First-principles data

The (010) surface of Ca2MgWN4 (Pmn21) (12.8 Å film) was studied in hybrid DFT (HSE06), where its calculated band gap equals 2.43 eV.

CoCu₂ (No. 139) was studied in PET-OMat-S (machine-learned potential), where its volume equals 11.5 Å³/atom.